Calculated properties

Task: estimate the PBEsol + transition-state theory with r²SCAN vibrations result for AlRh (space group No. 221) (0.2 atomic percent excess rhodium) (remark: the same calculation in r2SCAN missed its lab check on diffusion in compounds; a lower path may exist).
Answer: Arrhenius activation energy of the Al net-transport diffusion coefficient (not the tracer one) at 300 °C 2.11 eV, base-10 logarithm of the net-transport diffusion coefficient of aluminum, as distinct from its tracer value, in cm²/s at 100 °C -32.2, base-10 logarithm of the net-transport diffusion coefficient of aluminum, as distinct from its tracer value, in cm²/s at 300 °C -22.2 and base-10 logarithm of the net-transport diffusion coefficient of aluminum, as distinct from its tracer value, in cm²/s at 400 °C -19.5

Task: estimate the r2SCAN meta-GGA result for an O atom (bonded to 1 In, 1 Ga and 1 Zn; 2.98 Å from the defect) at an O vacancy (charge 0; the missing O was bonded to 2 In and 1 Ga; nearest metals In at 1.5 Å, Ga at 1.9 Å, Zn at 3.0 Å, In at 3.1 Å and Ga at 3.4 Å) in low-density amorphous InGaZnO4 (4.75 g/cm³) (remark: not checked against measurements; a learned potential made the glass; includes a lasting rearrangement of the glass; with the core hole its sign may differ).
Answer: O 1s XPS binding energy shift (initial-state approximation) referenced to the mean of all O sites in the defect-free film 0.26 eV and initial-state O 1s core-level binding energy shift relative to the same atom in the defect-free structure -0.26 eV

Task: estimate the LAK on r²SCAN geometries result for an O atom (bonded to 2 In and 1 Ga; to 1 In, 1 Ga and 1 Zn without the defect; 2.64 Å from the defect) at interstitial H (charge -1; as H on metal; nearest metals Zn at 1.7 Å, In at 1.9 Å, Ga at 2.4 Å, Zn at 3.2 Å and In at 3.3 Å) in amorphous phase of In-Ga-Zn-O with 3:1:2 cation stoichiometry (remark: such values missed their lab check; a learned potential made the glass; usually not the lowest form at this charge).
Answer: ¹⁷O quadrupolar coupling constant C_Q 4.65 MHz

Q: What does r²SCAN+rVV10 give for a rutile cell of 8 TiO2 formula units with 2 Ti replaced with Al and 1 O atom removed (most stable configuration found, cell and ions fully relaxed, Cm symmetry, ideal rutile axes (a ≤ b)) (remark: this method missed its lab check; a lower form of the rutile cell exists; undoped rutile TiO2 comes out much too soft)?
A: The frequency of the soft mode polarized along a is 275 1/cm, the soft-mode frequency along the b axis is 275 1/cm, the wavenumber of the soft transverse optical phonon polarised along c is 131 1/cm, the relative contribution of the soft mode to the lattice dielectric constant along a is 0.15, the relative weight of the soft mode in the phonon part of the permittivity (E ∥ b) is 0.15 and the soft-mode fraction of the ionic dielectric constant along c is 0.22.

Q: What does PBE0-D3(BJ)/SMD//B3LYP-D4 with no outer waters give for the aqueous conversion of [Cu(H2PO4)(H2O)3] (roughly tetrahedral, singlet, ligand bound by 1 phosphoryl O, protonated at phosphoryl O ×2) to [Cu(H2PO4)(H2O)2] (T-shaped, singlet, ligand bound by 1 phosphoryl O, protonated at phosphoryl O ×2) (balanced by liquid water; ligand, in any protonation state: phosphate) (remark: not checked against measurements)?
A: The standard-state Gibbs free energy change (25 °C) is -13.8 kJ/mol.

Q: What does r²SCAN+rVV10 give for the reaction O-H* + SiPh(OMe)3 → O-Si(OMe)3* + C6H6 (first ligand exchange) on amorphous SiO2 with 4.1 OH per nm² (1.45 nm² cell) (remark: one patch of a glass that a learned potential made)?
A: The R(H-C) in the transition-state geometry, new bond is 1.14 angstrom, the R(Si-O) in the transition-state geometry, new bond is 2.40 angstrom, the TS bond length of the O–H bond that is cleaved is 1.70 angstrom, the TS bond length of the Si–C bond that is cleaved is 2.03 angstrom and the lower bound on the magnitude of the imaginary frequency at the transition state is 136 1/cm.

Task: estimate the DFT (PBEsol) result for Pca21-phase Hf0.5Zr0.5O2 doped with 3.12% La and 3.12% Y (cation-site basis) and containing 1.56% compensating O vacancies (O-site basis) (σ = 0, single SQS configuration, Hf15Zr15LaYO63).
Answer: mean strain-clamped static permittivity, electronic plus ionic 24.7, static relative permittivity ε_r along the long axis a at constant strain 21.8, ε_b at fixed strain (static) 26.2 and ε_33^S (static, polar axis c) 26.0

Task: estimate the r²SCAN+rVV10 result for the reaction SiMe3(NMe2) → SiMe3* + NMe2* (with further changes of bonds; SiMe3(NMe2) = (dimethylamino)trimethylsilane) on hydroxylated monoclinic HfO2(-111), with 2.3 terminal OH and 2.3 bridging OH per nm² (1.31 nm² cell) (remark: this method missed its lab check on barriers; a lower path may exist).
Answer: activation barrier from the adsorbed state 1.21 eV and apparent activation energy relative to the separated reactants -0.04 eV

Q: What does HSE06-D3(BJ)//r²SCAN+rVV10 give for the reaction CH3* + H* → CH4(g) (recombinative desorption) at two bonded surface atoms (Ga-CH3 and N-H) on otherwise clean In0.25Ga0.75N(10-10) (1.39 nm² cell) (remark: not checked against measurements; one random arrangement of the alloy)?
A: The ΔE to the non-interacting products (reaction energy) is 1.68 eV, the pre-desorption reaction energy (to adsorbed products) is 1.39 eV and the ΔE_des of the gaseous product is 0.29 eV.

Task: estimate the r²SCAN+rVV10 result for a wurtzite-type Al0.67Sc0.33N(0001) capacitor with Al-terminated RhAl(001) electrodes at zero bias (single-domain ordered alloy film of 8 cation planes, less abundant cation in zigzag chains, atomically sharp contacts to CsCl-type RhAl strained to the film) (remark: not checked against measurements; the electrode is strained by up to 5.3%).
Answer: electric field across the film thickness (negative when opposing the polarisation) 6.4 MV/cm

Task: estimate the HSE06 on r²SCAN geometries result for c-Si (Fd-3m) containing 1.5×10²¹ As atoms per cm³ on lattice sites (3.12 at.%) (neutral dopants in a periodic supercell, undoped r2SCAN lattice parameters, without SOC) (remark: this method missed its lab check).
Answer: calculated energy gap change due to doping, between the band edges of host character -0.047 eV

Task: estimate the HSE06 ΔSCF on r²SCAN geometries result for a Zn atom (neighbours O at 1.87, 1.89 and 1.94 Å; nearest metal Ga at 2.94 Å; 2.23 Å from the defect) at interstitial H (charge +1; as a hydroxyl; nearest metals Zn at 2.2 Å, Zn at 2.5 Å, In at 2.6 Å, In at 2.8 Å and In at 2.8 Å) in amorphous phase of In-Ga-Zn-O with 1:1:2 cation stoichiometry (remark: not checked against measurements; a learned potential made the glass; without the cell's charged background, about 0.2 eV higher per unit of positive charge).
Answer: Zn 2p core-level shift (CLS) from the mean Zn binding energy in the pristine film 0.54 eV

Task: estimate the r2SCAN meta-GGA result for an O atom (bonded to 1 In and 3 Zn; 3.41 Å from the defect) at an O vacancy (charge 0; the missing O was bonded to 1 Ga and 2 Zn; nearest metals Ga at 1.6 Å, Zn at 1.7 Å, Zn at 1.7 Å, Zn at 3.0 Å and Zn at 3.2 Å) in amorphous phase of In-Ga-Zn-O with 5:1:3 cation stoichiometry (remark: not checked against measurements; a learned potential made the glass; with the core hole its sign may differ).
Answer: O 1s XPS binding energy shift (initial-state approximation) referenced to the mean of all O sites in the defect-free film -0.24 eV and initial-state O 1s core-level binding energy shift relative to the same atom in the defect-free structure -0.07 eV

Task: estimate the TASK on r²SCAN+rVV10 geometries result for 2H-MoTe2 (P63/mmc) with a substitutional Re_Mo density of 5.4×10²⁰ cm⁻³ (4.17% of the Mo sublattice) (bulk layered crystal, periodic array of neutral dopants, at the undoped r2SCAN+rVV10 lattice, site symmetry mm2, no spin-orbit coupling) (remark: not checked against measurements; another form is close in energy, and other methods may prefer it).
Answer: calculated average majority-spin in-gap impurity band energy relative to the VBM 0.57 eV, calculated lower edge of the majority-spin in-gap impurity band relative to the VBM 0.41 eV, calculated energy from the top of the valence band to the top of the majority-spin impurity band within the bandgap 0.65 eV, occupancy of the majority-spin in-gap impurity band 100 %, dopant (Re) contribution to the spin-majority defect band in the gap 26 % and weight of the majority-spin in-gap impurity band on the neighbors of Re 10 %

Task: estimate the DFT-LDA result for antipolar orthorhombic (Pbca) HfO2 with Ba on 3.12% of the cation sites and compensating vacancies on 1.56% of the O sites (clamped to the polar phase's (001) plane at +2% biaxial strain, in its own lowest orientation, one quasi-random Hf31BaO63 cell) (remark: not checked against measurements).
Answer: shortest pseudocubic lattice parameter 4.886 angstrom, intermediate pseudo-cubic cell parameter 5.078 angstrom and longest pseudocubic axis 5.306 angstrom

Task: estimate the HSE06 ΔSCF on r²SCAN+rVV10 geometries result for a surface N atom (bonded to 4 Ga; 2.6 Å below the surface's top heavy atom; one of 5 alike) of F-covered GaN(0001) (3 F per 4 topmost Ga) (remark: its lab check passed, but had no case like this; the slab has an unscreened polarization field; the slab's own field lowers the top's lines by roughly 0.2 eV against the substrate's).
Answer: nitrogen 1s core-electron binding energy shift (ΔCEBE) from the same level in the substrate -0.34 eV

Task: estimate the scalar-relativistic r²SCAN result for an isolated pair of neutral Ca and Cu atoms (lowest electronic state found).
Answer: highest occupied orbital eigenvalue ε_H at 1.8 Å -3.11 eV, highest occupied orbital eigenvalue ε_H at 2 Å -3.18 eV and highest occupied orbital eigenvalue ε_H at 2.2 Å -3.28 eV

Q: What does optB88-vdW//r²SCAN+rVV10 give for the reaction Ge-H* + Hf(NMe2)4 → Ge-Hf(NMe2)3* + HNMe2 (Hf(NMe2)4 = tetrakis(dimethylamido)hafnium) on Si0.5Ge0.5(100)-(2×1) with the dangling bond of each dimer atom saturated by one H (1.22 nm² supercell) (remark: not checked against measurements; one random arrangement of the alloy)?
A: The final-state energy with products adsorbed, relative to reactants at infinite separation is -1.22 eV, the E(separated products) − E(separated reactants) is -0.49 eV, the annealed-surface reaction energy, separated reactants to separated products is -0.59 eV and the gaseous product desorption energy is 0.73 eV.

Q: What does r²SCAN+rVV10 give for the band of the O-H stretch of hydrogen-bonded OH bonded to two Al and Hf (2 modes per cell) at the reacting site after the step O-H* + HfI4 → O-HfI3* + HI on hydroxylated α-Al2O3(0001) (15.3 bridging OH/nm²) (cell area 1.4 nm²) (remark: the product may have lower forms)?
A: The mean length of the bonds involved in the stretch is 0.986 angstrom, the axial component of the bond's Cartesian interatomic force constant is 38.7 eV/Å² and the hydrogen-bonded H···O separation is 2.02 angstrom.

Q: What does r²SCAN+rVV10 give for the band of the umbrella of CH3 bonded to C (mixed with the wag of CH2 bonded to C and N; 4 modes per cell) at the reacting site after the step N-H* + Hf(NEtMe)4 → N-Hf(NEtMe)3* + HNEtMe on (10-10) face of AlN whose topmost Al atoms each carry one NH2 and whose topmost N atoms each carry one H (cell area 0.9 nm²) (remark: noisy force constants; the product may have lower forms)?
A: The weight of the assigned motion in the band is 66 %.

Task: estimate the ωB97M-V//ωB97X-D3(BJ) result for the gas-phase dissociative ionization e⁻ + WCl5(SMe2) → WCl5⁺ + Me2S + 2 e⁻ (remark: not checked against measurements).
Answer: thermochemical threshold E_th(0 K) 9.79 eV

Q: What does r²SCAN on r²SCAN+rVV10 geometries give for a C atom (bonded to H, 2 C and Mg; one of 5 alike) of intact adsorbed MgCp2 on p(2×2)-O/Ir(111) (0.25 ML, fcc hollow) (adsorbed at an areal density of 0.98/nm²) (remark: partly dissociated, with a bond stretched by over 18%)?
A: The initial-state Bader charge of C (no core hole) is -0.18 e, the Bader charge of C with the core hole (hole charge included) is -1.27 e, the gain in QTAIM electron population of the adsorbate due to the core hole (exaggerates the charge transfer) is 0.71 and the initial-state ΔBE(C 1s) range across like atoms (max − min) is 0.24 eV.

Q: What does rev-vdW-DF2 give for an ordered monolayer of the alkyne C6H10 (R-C≡CH → RCC* + ½ H2, R = butyl) on bare Cu(111) (5.21 molecules per nm², 2 per cell) (remark: this kind of calculation missed its lab check; such changes were mostly too negative)?
A: The work function difference (coated minus uncoated) is -2.02 eV.

Task: estimate the r2SCAN meta-GGA result for substitutional N on the O site in amorphous In-Ga-O (In:Ga = 1:1) (charge state 0, N–Ga bond length 1.89 Å, N–In bond lengths 2.13 and 2.13 Å) (remark: a learned potential made the glass).
Answer: Bader effective charge of that N -1.11 e

Q: What does r²SCAN-D4//ωB97X-D3(BJ) give for the gas-phase dissociative electron attachment e⁻ + Al(NMe2) → Al + NMe2⁻ (remark: not checked against measurements)?
A: The thermochemical threshold E_th(0 K) is 3.13 eV.

Q: What does HSE06 hybrid DFT give for a Ni interstitial defect in cuprite (Cu2O) (μ_i = μ_i(pure element) for every species) (remark: a lower state may be missing; a hybrid suits this metal reservoir poorly; not checked against measurements)?
A: The energy of defect formation with the Fermi level at the gap centre is 2.31 eV, the ground-state defect charge for E_F − E_V = E_g/2 is 1 e, the defect formation energy of the +1 charge state for E_F at the valence band edge is 1.30 eV and the defect formation energy of the 0 charge state for E_F at the valence band edge is 2.36 eV.

Q: What does DFT (PBEsol) give for N atoms dispersed at random in the lattice interstices of Rh (space group No. 225) (c = 12.0/100 per lattice site)?
A: The closest N···N contact is 2.71 angstrom, the closest N···Rh contact is 1.87 angstrom and the closest Rh···Rh contact is 2.53 angstrom.

Q: What does B3LYP-D4/C-PCM give for the third transition state for Si–N bond breaking in aqueous silicon nitride etching by H2O with the aid of NH3 (cluster model Si(NH2)2(OH)-NHSiH3) (3 further explicit waters, etchant at 1 mol/L, associative path; at this point: H transfer)?
A: The d(Si–N) for the bond to the leaving group is 1.923 angstrom and the imaginary-mode frequency ν_i (magnitude) is 984 1/cm.

Task: estimate the rev-vdW-DF2 result for the reaction CO2* → CO* + O* on Ru(0001) precovered with 5.9 CO per nm² (1.02 nm² cell) (remark: this method missed its lab check on clean surfaces' barriers).
Answer: E_TS − E_IS, with the adsorbed reactant as initial state 0.27 eV, E_a,rev (from separately adsorbed products) 1.53 eV and change in transition-state energy from the clean surface, with both energies relative to the gas 0.13 eV

Q: What does HSE06 hybrid DFT give for a Mo substitutional in diamond (C) (M_tot = 0 μ_B at q = +2, M_tot = 1 μ_B at q = +1) (remark: such energies were too low in their lab check)?
A: The vertical emission energy for radiative capture of an electron by the defect in charge state +2 is 4.56 eV and the E_abs for hole photoemission to the valence band from q = +2 (vertical) is 0.74 eV.

Q: What does optB88-vdW//rev-vdW-DF2 give for Ta(NH2)I4_ad + H_ad → Ta(NH2)I3_ad + HI_ad on TaN(10-11) (ε phase, N-terminated) (remark: this method puts whole depositions too far uphill)?
A: The energy change of the surface reaction, each species adsorbed on its own is 1.28 eV.

Q: What does r²SCAN-D4//ωB97X-D3(BJ) give for the loss of O⁻ from SbO(OH)2 on gas-phase electron attachment to leave neutral Sb(OH)2 (remark: not checked against measurements)?
A: The thermochemical threshold E_th(0 K) is 1.93 eV.